MgO (Fm-3m), Fe on Mg's site, charge +2, spin 2, about D4h symmetry, nucleus: Mg with 6 O at 2.06 to 2.14 Å, 3.01 Å from the atom with the most spin, mean of 4 alike
functional: HSE
remark: the isotropic part lacks core polarization
magnesium-25 hyperfine interaction along the principal axis of weakest coupling: -0.17 MHz
intermediate-magnitude principal value of the ²⁵Mg hyperfine tensor: -0.18 MHz
principal value of A(²⁵Mg) with the greatest magnitude: -0.75 MHz